Calculated properties

- Cu₃Ir₂ [R3̄m]: MACE-MPA-0 (machine-learned potential) wavenumber of the lowest-lying optical phonon at the Brillouin zone centre (negative if imaginary) 62.85 cm⁻¹
- Bi2Sb4Se3Te6 [Cm]: PET-MAD-S 1.6+D3(BJ) (machine-learned potential) wavenumber of the lowest-lying optical phonon at the Brillouin zone centre (negative if imaginary) 40.57 cm⁻¹
- GeIr₂LaSi [I4mm]: PBEsol wavenumber of the lowest-lying optical phonon at the Brillouin zone centre (negative if imaginary) 109.7 cm⁻¹
- AuBa₄Pd [C2/c]: PBEsol wavenumber of the lowest-lying optical phonon at the Brillouin zone centre (negative if imaginary) 25.64 cm⁻¹
- Ti3Ir2CuGaAl2 [Amm2]: PET-MAD-S 1.6 (machine-learned potential) wavenumber of the lowest-lying optical phonon at the Brillouin zone centre (negative if imaginary) 89.77 cm⁻¹
- NpSb₂Y [P4/mmm]: r2SCAN (remark: doubtful) wavenumber of the lowest-lying optical phonon at the Brillouin zone centre (negative if imaginary) 61.34 cm⁻¹
- SrGaP [Pnma]: SevenNet-l3i5 (machine-learned potential) wavenumber of the lowest-lying optical phonon at the Brillouin zone centre (negative if imaginary) 59.63 cm⁻¹
- BiMgZn [C2/m]: rVV10 wavenumber of the lowest-lying optical phonon at the Brillouin zone centre (negative if imaginary) 31.85 cm⁻¹
- ordered Hf₀.₆Zr₀.₄S₀.₄Se₁.₆ [Cm]: MACE-MPA-0+D3(BJ) (machine-learned potential) wavenumber of the lowest-lying optical phonon at the Brillouin zone centre (negative if imaginary) 37.31 cm⁻¹
- Ba₂S₄V [I4/mmm]: PBEsol wavenumber of the lowest-lying optical phonon at the Brillouin zone centre (negative if imaginary) 71.01 cm⁻¹
- Ti2MoSb [P4/mmm]: PBEsol wavenumber of the lowest-lying optical phonon at the Brillouin zone centre (negative if imaginary) 134.0 cm⁻¹
- Au2Sn2Sb [Cmc21]: PBEsol wavenumber of the lowest-lying optical phonon at the Brillouin zone centre (negative if imaginary) 21.94 cm⁻¹
- CuPd₂Ta [I4/mmm]: PBEsol wavenumber of the lowest-lying optical phonon at the Brillouin zone centre (negative if imaginary) 142.6 cm⁻¹
- IO₆RhSr [P312]: MACE-MPA-0 (machine-learned potential) wavenumber of the lowest-lying optical phonon at the Brillouin zone centre (negative if imaginary) 111.0 cm⁻¹
- Cu₅HfSc₄ [P4/mmm]: PBEsol wavenumber of the lowest-lying optical phonon at the Brillouin zone centre (negative if imaginary) 51.34 cm⁻¹
- Al₂BRh₆ [Fm3̄m]: MACE-MPA-0 (machine-learned potential) wavenumber of the lowest-lying optical phonon at the Brillouin zone centre (negative if imaginary) 23.05 cm⁻¹